Computed values

| Crystal | Symmetry | Functional | Result |
|---|---|---|---|
| ordered AuCl0.5Br0.5 | No. 38 | PBEsol | volume 20.8 Å³/atom |
| kyanite (Al2SiO5) | - | r2SCAN | hole mass (harmonic mean over directions) 2.407 m_e |